DFT results

NaGe2N3 (space group Imm2), gap: HSE06, wavelength: 589, thickness: 500
functional: r2SCAN with independent particles and HSE06's gap, at 589 nm
refractive index at 589 nm (for photon energies below the direct gap): 2.19
Δn at 589 nm (for hν < direct Eg): 0.053

beta-PbO (space group Pbcm), gap: HSE06, wavelength: 589, thickness: 500
functional: r2SCAN+rVV10 with independent particles and HSE06's gap, at 589 nm
refractive index at 589 nm (for photon energies below the direct gap): 2.62
Δn at 589 nm (for hν < direct Eg): 0.123

germanium disulfide (space group No. 36), gap: HSE06, wavelength: 589, thickness: 500
functional: r2SCAN with independent particles and HSE06's gap, at 589 nm
refractive index at 589 nm (for photon energies below the direct gap): 2.42
Δn at 589 nm (for hν < direct Eg): 0.046

InSnF₃ (space group No. 99), gap: HSE06, wavelength: 589, thickness: 500
functional: r2SCAN with independent particles and HSE06's gap, at 589 nm
refractive index at 589 nm (for photon energies below the direct gap): 1.95
Δn at 589 nm (for hν < direct Eg): 0.045